DFT results

an NbOI2-type monolayer of NbOBr2, at -2% biaxial strain, relaxed from a polar start by LDA (remark: not checked against measurements; it has no polar well) → lattice constant along the metal-oxygen chain axis 3.738 Å, lattice constant along the halogen-bridged axis 6.765 Å, thickness t between the top and bottom planes of atoms 4.17 angstrom, metal dimerization (long minus short metal-metal distance across the halogen bridges) 0.890 Å, 2D stress along the metal-oxygen chain axis (positive if tensile) -4.52 N/m, 2D stress along the halogen-bridged axis (positive if tensile) -1.36 N/m
an NbOI2-type monolayer of NbOCl2, at +2% strain along the metal-oxygen chain axis with the other axis held, relaxed from a polar start by LDA (remark: not checked against measurements) → lattice constant along the metal-oxygen chain axis 3.898 Å, lattice constant along the halogen-bridged axis 6.590 Å, thickness t between the top and bottom planes of atoms 3.83 angstrom, metal dimerization (long minus short metal-metal distance across the halogen bridges) 0.770 Å, in-plane polarization P_2D 170 pC/m, metal-ion effective charge averaged over its polar off-centering 9.8 e
an NbOI2-type monolayer of NbOI2, at +2% biaxial strain, relaxed from a polar start by PBEsol (remark: not checked against measurements) → lattice constant along the metal-oxygen chain axis 3.937 Å, lattice constant along the halogen-bridged axis 7.616 Å, thickness t between the top and bottom planes of atoms 4.50 angstrom, metal dimerization (long minus short metal-metal distance across the halogen bridges) 1.264 Å, in-plane polarization P_2D 146 pC/m, metal-ion effective charge averaged over its polar off-centering 9.5 e